Computed values

Compound	System	Method	Remark	Shortest bond length between an Cl atom of the adsorbate and an Zr atom of the surface [angstrom]	Shortest bond length between an H atom of the adsorbate and an Zr atom of the surface [angstrom]	Shortest bond length between an Si atom of the adsorbate and an O atom of the surface [angstrom]	Closest H···Cl hydrogen-bonding contact, surface O-H as donor [angstrom]	Largest Δd(Si-Cl) on adsorption [angstrom]	Largest Δd(Si-H) on adsorption [angstrom]
SiH2Cl2 adsorbed on hydroxylated monoclinic ZrO2(-111) with 4.5 × 10¹⁴ bridging OH per cm²	intact molecule, surface coverage 0.75 nm^-2	r²SCAN+rVV10	at best metastable, as a reacted form is lower in r2SCAN+rVV10; a bond of the surface opens	2.83	2.18	1.79	2.31	0.326	0.104